Within HSE06 + SOC, ZrCoP (#62) is found to have an intrinsic thermopower at 300 K of -19 uV/K, an intrinsic thermopower at 600 K of -25 uV/K and an intrinsic thermopower at 900 K of -29 uV/K.